Calculated properties

| Formula | Space group | Case | Method | Remark | Total magnetic moment per cell [μ_B] |
|---|---|---|---|---|---|
| manganese ditelluride | P$\bar{3}$m1, #164 | Fe$_{Mn}$, site fraction 1/9 | hybrid DFT (HSE06) | doubtful: the k-mesh, or the interpolation on it, may be too coarse | 26.24 |
| calcium metasilicate-walstromite | - | Zr$_{Ca}$ (site 2 of 3), site fraction 1/6 | DFT (r2SCAN) | - | 1.999 |